Computed values

[PBEsol] CaO (P6₃/mmc, no. 194), (0001) surface, film thickness 9.5 Å: surface energy = 0.65 J/m2; vs measured: CaO (Fm-3m): mean surface energy 1.31 J/m² (298 K, surface enthalpy)
[PBEsol] O₆SrTa₂ (C2/m, no. 12), (010) surface, film thickness 3.9 Å: calculated band gap = 3.37 eV; vs measured: bulk O6SrTa2 (phase not stated): band gap 4.4 eV (powder)
[HSEsol+SOC] RhPt2Ni2Al5 (P4/mmm), (110) surface, 8.3 Å film: calculated band gap = 0.00 eV
[PBEsol] TiAg2 (P6/mmm), (10-11) surface, 4.5 Å film: surface energy = 1.38 J/m2
[PBEsol] GaSeTe (P1, no. 1): volume = 26.4 Å³/atom
[r²SCAN] Ru₉Ta₂W (P4/mmm, no. 123), neutral Ru-site vacancy (VRu) (site 1 of 4), relative to the pure elements, supercell of 48 atoms: formation energy = 2.49 eV
[WC] Y3Au2Zn (P4/mmm), (110) surface, 12.6 Å film: calculated band gap = 0.00 eV
[PBEsol] Pd2In (Pnma): density of states within about 0.4 eV of the Fermi level = 0.390 states/eV per atom
[HSE06] Al4P3N (Pm-3m) (remark: doubtful: it includes the strain energy of another functional's geometry): energy of mixing from AlN and AlP in the Fm-3m structure = 418.6 meV/atom
[HSE06] Ga₄Ir₅Ru (P4/mmm, no. 123), (110) surface, film thickness 8.0 Å (remark: doubtful: it includes the strain energy of another functional's geometry): surface energy = 1.97 J/m2
[DD-r²SCANH] MgMoN2 (P63/mmc): calculated widest gap near the Fermi level = 1.242 eV, calculated gap between filled and empty levels = 1.242 eV
[PBEsol] vysotskite (PdS), substitutional Na on the Pd site (NaPd) (site 1 of 3), x_Na = 6.25% (remark: doubtful: the moment doesn't fit the electron count, so bands are partly filled on this k-mesh): net spin moment of the cell = 0.873 μB, largest spin moment on one atom = 0.094 μB
[r²SCAN+D3(BJ)-ATM] GaTiZnZr (I-4m2, no. 119), (100) surface, film thickness 6.2 Å: work function = 3.86 eV
[r²SCAN] Ag₃AuSc₂ (P4mm, no. 99), substitutional In on the Ag site (InAg) (next to 5 Ag and 5 Sc), 1-in-12 replacement: lattice constant a = 3.551 Å, lattice constant c = 8.901 Å, mean distance from the doped site to its 10 nearest neighbours = 2.975 Å, change in volume per atom = 1.238 %
[HISS] Fe3Al2 (Fdd2), (010) surface, 6.1 Å film: calculated band gap = 0.00 eV
[r²SCAN+rVV10] MoNb₂Se₂Te₄ (P3m1, no. 156), substitutional P on the Se site (PSe) (site 1 of 2), 1-in-8 replacement (remark: doubtful: the cells may differ in a second way, such as a distortion that only some of them made, so their differences needn't come from the stated change): density of states within about 0.4 eV of the Fermi level = 0.602 states/eV per atom
[HSE06] Cu₂Hf₂Pd (P4/mbm, no. 127), (100) surface, film thickness 6.8 Å (remark: doubtful: it includes the strain energy of another functional's geometry): surface energy = 1.83 J/m2
[HSE12s] MoSi2-type AlAu₂: density of states within about 0.4 eV of the Fermi level = 0.208 states/eV per atom
[r²SCAN] RuNi6Zn (P4/mmm), neutral H interstitial, 32-atom cell: largest shift of a host atom = 0.045 Å
[HSE06] Sb₄Sn₃ (P-43m, no. 215), neutral interstitial Sb (Sbᵢ), supercell of 28 atoms: calculated gap between filled and empty levels = 0.000 eV
[r²SCAN+SOC] ScZrP2 (R-3m), Hf substituting for Zr, 1 in 7 (remark: doubtful: it includes the strain energy of another functional's geometry): substitution energy = 0.23 eV
[HSE06+D3(BJ)] TiPt2S3Se3 (Cm), neutral Se-on-Pt antisite (next to 3 S and 3 Se), 27-atom cell, from the pure elements (remark: doubtful: it includes the strain energy of another functional's geometry): formation energy = 2.00 eV
[HSE06] chalcopyrite AgInS₂ (I-42d, no. 122), substitutional Sc on the Ag site (ScAg), 1-in-8 replacement (remark: doubtful: the moment doesn't fit the electron count, so bands are partly filled on this k-mesh): calculated widest gap near the Fermi level = 1.240 eV, calculated gap between filled and empty levels = 0.000 eV, net spin moment of the cell = 1.25 μB, largest spin moment on one atom = 0.248 μB; vs measured: undoped AgInS2 (chalcopyrite, I-42d): band gap 1.9 eV (298 K, low-temperature form)
[r²SCAN+rVV10] Al₃CoRu₂ (P-3m1, no. 164), substitutional Ag on the Ru site (AgRu), 1-in-12 replacement (remark: doubtful): substitution energy = 0.82 eV